DFT results

Formula & Case & Theory & Remark & O 1s BE (vs. E$_{vac}$ of the adsorbate-free surface, one-point calibration to experiment) [eV] & E$_B$(O 1s) − E$_B$(substrate O 1s) [eV] \\
\hline
hydroxylated α-cristobalite SiO$_2$(101) (single silanols, 4.9 OH/nm²) & surface O atom (bonded to Si, and to In of the adsorbate; accepting an H bond from O; 0.4 Å below the adsorbate-free surface's top heavy atom) beside the adsorbed product of the step O-InMe2* + NH3 → O-InMe(NH2)* + CH4 (earlier: InMe3 binds at O-H and loses Me as CH4), coverage 0.61 × 10¹⁴ cm⁻² & PBEsol ΔSCF on r²SCAN+rVV10 geometries & its lab check passed, but had no case like this; the product may have lower forms & 536.62 & -1.33 \\